We ran PET-OMat-S (machine-learned potential) on SnCa3 (P63/m) and found that its wavenumber of the lowest-lying optical phonon at the Brillouin zone centre (negative if imaginary) is 52.32 cm-1.
When NbTaLiNaTe4 (C2/m) is calculated with PET-MAD-S 1.6 (machine-learned potential), the isotropic shear modulus μ (Hill approximation) is 31.97 GPa, the E_Hill is 79.02 GPa, the max. Γ phonon freq. (computed cell) is 259.4 cm-1, the mixing enthalpy with respect to P-3m1 NaLiNb2Te4 and P-3m1 NaLiTa2Te4 is 1.655 meV/atom, the Hill-averaged Poisson ratio is 0.236 and the polycrystalline P-wave velocity is 3.635 km/s.